DFT results

Within MACE-MPA-0 (machine-learned potential), MnGa2Sn6 (#189) (remark: not the ground state) is found to have a heat of formation of 0.06 eV per atom.

Within PET-OMAD-S (machine-learned potential), Ta3In (#123) is found to have a heat of formation of 0.01 eV per atom.

ordered Hg0.8Zn0.2S0.6Se0.4 (#160) was studied in r2SCAN, where its heat of formation equals -0.35 eV per atom.

Within HSE06, CaLa2AlO (#123) is found to have a heat of formation of -1.37 eV per atom.

Within PBEsol, Ta3Ru (#223) is found to have a heat of formation of -0.26 eV per atom.

Within vdW-DF3-opt2, BeZn4SeTe4 (#44) is found to have a heat of formation of -0.43 eV per atom.

Within r2SCAN, CoNi5Al2 (#139) is found to have a heat of formation of -0.37 eV per atom.

Within SevenNet-0 (machine-learned potential), HfZrTiSe6 (#156) (remark: doubtful: it includes the strain energy of another functional's geometry) is found to have a heat of formation of -1.25 eV per atom.